Simulation summary

With vdW-DF-cx, we obtain for the (11-20) surface plane of SrZnO₂ (strontium zinc oxide) in R-3m (3.8-Å-thick slab) a surface energy of 0.7 J/m2.
With DFT (PBEsol), we obtain for Ge at the Sn position in stannite SnCdCu₂Se₄ (substitution level 1/4) a substitution energy of 0.2 eV.